| crystal | space group | system | method | remark | result |
|---|---|---|---|---|---|
| Nb2WAlC2 | P63mc | - | PET-OMAD-S (machine-learned potential) | - | frequency of the lowest Γ-point optical mode (negative values denote imaginary frequencies) 55.87 cm-1 |
| CaLa2ZrO6 | R3 | - | r2SCAN | without LO-TO splitting | top zone-centre optical mode 651 cm-1 |
| Ba₄PI₄Br | C2/m | under biaxial strain of -1.6% in the (100) plane | revPBE0 | - | computed Eg (direct) 3.123 eV |
| FeGe3Se2Te2 | Cm | - | HSE06 | not the ground state; doubtful: it relaxed to a cell whose proportions differ from the given one's by over 8% | max. atomic spin moment ms 3.616 μB |